Calculated properties

| Crystal | Space group | System | Theory | Remark | Result |
|---|---|---|---|---|---|
| anatase (TiO$_{2}$) | - | F atom occupying an O lattice site adjacent to an Y atom occupying a Ti lattice site, charge +1, spin 1/2, about C2v symmetry, nucleus: F with 2 Ti at 2.16 to 2.18 Å and 1 Y at 2.22 Å, part of the defect, 4.55 Å from the atom with the most spin | r2SCAN on HSE06 geometries | a lower, rearranged state exists | atomic spin population (Voronoi partitioning) -0.001 electrons |
| 4H-SiC | P63mc | C on Si's site next to Ti on Si's site, 4H polytype, charge -1, spin 1/2, on the quasi-cubic site of Si and the quasi-cubic site of Si, about C1 symmetry, nucleus: Si with 4 C at 1.83 to 1.90 Å, 3.03 Å from the atom with the most spin | HSE06 | - | atomic spin population (Voronoi partitioning) 0.010 electrons; l = 0 projected spin population in the atom's PAW sphere 0.004 electrons; integrated p spin density inside the atomic PAW sphere 0.001 electrons; atomic d spin population ρ$_{d}$ (PAW sphere) 0.003 electrons |
| beta-Ga2O3 | C2/m | Si on Ga's site next to Zn on Ga's site, charge +1, spin 1/2, on the Ga site with 4 O at a mean 1.84 Å and the Ga site with 4 O at a mean 1.84 Å, about C1 symmetry, nucleus: Ga with 4 O at 1.82 to 1.87 Å, 3.26 Å from the atom with the most spin | HSE06 | - | atomic spin population (Voronoi partitioning) -0.003 electrons; l = 0 projected spin population in the atom's PAW sphere -0.002 electrons; integrated p spin density inside the atomic PAW sphere -0.003 electrons; atomic d spin population ρ$_{d}$ (PAW sphere) 0.001 electrons |
| hexagonal La$_{2}$O$_{3}$ | P$\bar{3}$m1 | Si atom occupying a La lattice site adjacent to an Y atom occupying a La lattice site, charge 0, spin 1/2, about Cs symmetry, nucleus: Y with 7 O at 2.19 to 2.96 Å and 1 Si at 3.19 Å, part of the defect and with the most spin | PBEsol on HSE06 geometries | this charge is never the stable one | atomic spin population (Voronoi partitioning) 0.120 electrons |
| monoclinic ZrO2 | P21/c | Nb on Zr's site next to interstitial O, charge 0, spin 1/2, about C1 symmetry, nucleus: Zr with 7 O at 2.06 to 2.30 Å, 3.13 Å from the atom with the most spin | HSE06 | this charge is never the stable one | atomic spin population (Voronoi partitioning) -0.009 electrons; l = 0 projected spin population in the atom's PAW sphere -0.002 electrons; atomic d spin population ρ$_{d}$ (PAW sphere) -0.006 electrons |
| o-HfO$_{2}$ | Pca2$_{1}$ | C atom occupying an O lattice site adjacent to a F atom occupying an O lattice site, charge +2, spin 1/2, on the O site with 3 Hf at a mean 2.10 Å and the O site with 3 Hf at a mean 2.10 Å, about C1 symmetry, nucleus: Hf with 6 O at 2.04 to 2.26 Å and 1 C at 2.47 Å, 2.47 Å from the atom with the most spin | HSE06 | the electron may be partly the host's own | atomic spin population (Voronoi partitioning) 0.068 electrons; l = 0 projected spin population in the atom's PAW sphere 0.003 electrons; integrated p spin density inside the atomic PAW sphere 0.005 electrons; atomic d spin population ρ$_{d}$ (PAW sphere) 0.045 electrons |
| wurtzite AlN | - | Ca atom occupying an Al lattice site adjacent to an Y atom occupying an Al lattice site, charge +1, spin 1, about Cs symmetry, nucleus: Y with 5 N at 2.13 to 2.96 Å, part of the defect, 4.67 Å from the atom with the most spin | DD-PBE0 on HSE06 geometries | - | atomic spin population (Voronoi partitioning) 0.000 electrons |
| tetragonal SrTiO3 | I4/mcm | Co on Ti's site, charge +1, spin 1, about C1 symmetry, nucleus: Ti with 6 O at 1.84 to 2.11 Å, 3.96 Å from the atom with the most spin | DD-PBE0 on HSE06 geometries | a lower, rearranged state exists; some of the distortion may be the host's own | atomic spin population (Voronoi partitioning) -0.001 electrons |
| wurtzite GaN | P63mc | Mn on Ga's site next to P on N's site, charge +1, spin 3/2, about Cs symmetry, nucleus: Mn with 3 N at 1.88 to 1.89 Å and 1 P at 2.21 Å, part of the defect and with the most spin | PBEsol on HSE06 geometries | - | atomic spin population (Voronoi partitioning) 2.684 electrons |
| HfZrO$_{4}$ | Pc | Mg atom occupying a Hf lattice site adjacent to an O-site vacancy, polar orthorhombic phase, Hf and Zr in alternate (001) planes, charge -1, spin 1/2, on the O site with 2 Hf and 1 Zr at a mean 2.11 Å, about C1 symmetry, nucleus: Hf with 6 O at 2.01 to 2.23 Å, 3.58 Å from the atom with the most spin | r2SCAN on HSE06 geometries | - | atomic spin population (Voronoi partitioning) 0.181 electrons |
| cubic GaAs | - | C atom occupying an As lattice site adjacent to an As-site vacancy, charge -1, spin 1/2, about C1 symmetry, nucleus: Ga with 3 As at 2.50 to 2.61 Å and 1 Ga at 2.84 Å, 3.56 Å from the atom with the most spin | PBEsol on HSE06 geometries | this charge is never the stable one | atomic spin population (Voronoi partitioning) 0.047 electrons |
| c-Si | - | substitutional W, charge -1, spin 1/2, about D2d symmetry, nucleus: Si with 4 Si at 2.35 to 2.36 Å, 5.95 Å from the atom with the most spin, mean of 4 alike | r2SCAN on HSE06 geometries | - | atomic spin population (Voronoi partitioning) 0.004 electrons |